Crystal; Symmetry; Functional; Calculated minimum vertical gap between the valence and conduction bands [eV]
AsNSr2Zn; #11; HSE06; 1.60